{"formula": "Ga single atom on pristine 1T-phase ZrS2 monolayer, free-standing", "xc": "rev-vdW-DF2 on r2SCAN+rVV10 geometries", "remark": "the same calculation in r2SCAN+rVV10 missed its lab check; may not be converged", "transition-state energy for penetration relative to the free atom [eV]": 1.65}